We ran r²SCAN+rVV10 on HgReCl6 (P312, #149) and found that its maximum local magnetic moment is 1.75 μB, its μ_0M_s is 0.00 T and its energy by which FM order is favored over the best competing order is -43 meV per magnetic atom.
We ran DFT (r2SCAN) on NdAg5As2 (P4/nmm, #129) (remark: 4f moments left out) and found that its magnetic moment is 0.00 Bohr magnetons per atom.
We ran DFT (r2SCAN) on Be4In3Al5S16 (R-3m, #166) and found that its atomic volume is 17.7 Å^3/atom.
We ran r²SCAN+rVV10 on Li3RhSi (R3m, #160) and found that its volumetric mass density is 3.78 g/cm^3, its cohesive energy per atom is 3.54 eV/atom and its density of states at the Fermi level is 0.326 per eV per atom.
When K6Fe2O5 (Cm, #8) is calculated with DFT (r2SCAN), the magnetic moment is 0.00 Bohr magnetons per atom.
We ran DFT (r2SCAN) on GdPtSi (P63/mmc, #194) and found that its volumetric mass density is 10.30 g/cm^3, its signed distance to the hull of all other phases (positive above) is 28 meV atom⁻¹, its cohesive energy per atom is 5.99 eV/atom and its density of states at the Fermi level is 0.79 per eV per atom.
We ran DFT (PBE) on LuCrO3 (lutetium chromite) (Pnma, #62) and found that its atomic volume is 10.8 Å^3/atom.
When Li2SrThO4 (Pmc21, #26) is calculated with DFT (r2SCAN), the formation energy is -2.99 eV/atom.
We ran DFT (r²SCAN) on CrRh2VO6 (R3, #146) (start: r²SCAN) and found that its E_g (r2SCAN starting point of G0W0) is 0.80 eV.
When Ba2MnInO5 (Ima2, #46) is calculated with r²SCAN+U, the magnetic moment is 0.00 Bohr magnetons per atom.
We ran DFT (r2SCAN) on Cs3PO4 (cesium phosphate) (I-42m, #121) and found that its volumetric mass density is 4.47 g/cm^3, its signed distance to the hull of all other phases (positive above) is 75 meV atom⁻¹ and its cohesive energy per atom is 4.37 eV/atom.
We ran DFT (r2SCAN) on CaEu3N2Br2 (Cm) and found that its formation energy is -1.61 eV/atom.